Simulation summary

Crystal, Symmetry, System, Theory, Remark, Result
wurtzite GaN with zirconium substituted on 18.8% of cation sites and a compensating cation-vacancy concentration of 6.25% of cation sites, -, "stress-free, one Ga36Zr9N48 SQS, most favourable unconstrained ferroelectric reversal path identified in a cell of 48 f.u.", HSE06 on r2SCAN+rVV10 geometries, -, computed band gap (at the transition state) 2.80 eV
"methylated amorphous SiO2 (a model of SiOCH), with 2.8 Si-CH3 and 1.4 OH per nm²", -, "pentanenitrile adsorbed, 1.45 nm² cell", rev-vdW-DF2//r2SCAN+rVV10, not checked against measurements; one patch of a glass that a learned potential made; the slab may have a lower form, non-dissociative adsorption energy (negative if bound) -0.85 eV
OSG network (SiCOH) of composition Si27C18O45H54 with 1.5 silicon atoms per CH3 group, -, "one Kr atom, one amorphous cell, at the diffusion path's bottleneck, nearest atom 1.68 Å from its center in the gas-free matrix, minimum penetrant–matrix distance Kr–H 2.74 Å", transition-state theory on r2SCAN+rVV10, not checked against measurements; the glass is a bond-switching model; uncertain by an order of magnitude or more; a real film may be far more permeable, "log10 permeability coefficient (mol m⁻¹ s⁻¹ Pa⁻¹) for that cell at 25 °C, dilute gas -19.9; log10 permeability coefficient (mol m⁻¹ s⁻¹ Pa⁻¹) for that cell at 200 °C, dilute gas -17.5; log10 permeability coefficient (mol m⁻¹ s⁻¹ Pa⁻¹) for that cell at 400 °C, dilute gas -16.3"
HfZrO4, Pc, "Al on Hf's site, polar orthorhombic phase, Hf and Zr in alternate (001) planes, charge +1, spin 1, about C1 symmetry, nucleus: Zr with 7 O at 2.04 to 2.29 Å, 3.8 Å from the atom with the most spin", HSE06, "a lower, rearranged state exists; the isotropic part lacks core polarization", Zr-91 spin-dipolar hyperfine constant A_dip (A∥ = A_iso + 2A_dip) -0.20 MHz
SiHFCl⁻ formation by electron attachment to gas-phase SiHF2Cl with loss of a neutral fluorine atom, -, -, B2GP-PLYP-D3(BJ)//ωB97X-D3(BJ), not checked against measurements, thermodynamic threshold energy at 0 K 4.81 eV
the aqueous oxidation of the Ge-H bond of GeH(SiH3)(OH)-H (a cluster model of SiGe) by HO2⁻, -, "3 further explicit waters, etchant at 1 mol/L, multistep oxidation", ωB97M-V/C-PCM//B3LYP-D4, "this method missed its lab check; probably too high, as this functional overestimates saddles with a long O-O bond; ωB97M-V's barriers for Ge and SiGe are far above those from measured etch rates", "effective activation Gibbs energy at 25 °C (maximum rise above the lowest preceding minimum, reactants included) 112.1 kJ mol⁻¹; log10 of the Eyring rate constant per bond (s⁻¹) at 25 °C and 1 M etchant -6.9"
clean (0001) facet of Ru, -, "reaction Hf(NMe2)4 → C8H23HfN4* + H* (by C-H scission; Hf(NMe2)4 = tetrakis(dimethylamido)hafnium) at a full inhibitor layer of 1,2,4-triazole (bound by triazole → C2H3N3*; 3.8 per nm²), less one molecule per cell,, A = 1.57 nm², P = 10 Pa", transition-state theory on rev-vdW-DF2//r2SCAN+rVV10, not checked against measurements; an unconfirmed saddle; with estimated vibrations, "log10 k_fwd (k_fwd in s⁻¹, adsorbed reactant) at 250 °C 5.4"
Si–O bond cleavage in Si(OH)F2-OSiH3 (a cluster model of SiO2) by H3PO4 together with H3O⁺ in aqueous solution, -, "3 more waters included explicitly, 1 mol dm⁻³ etchant with its components already associated, proceeds associatively", PBE0-D3(BJ)/SMD//B3LYP-D4, this method missed its lab check, "effective activation Gibbs energy at 25 °C (maximum rise above the lowest preceding minimum, reactants included) 55.0 kJ mol⁻¹; log10 of the Eyring rate constant per bond (s⁻¹) at 25 °C and 1 M preassociated etchant 3.2"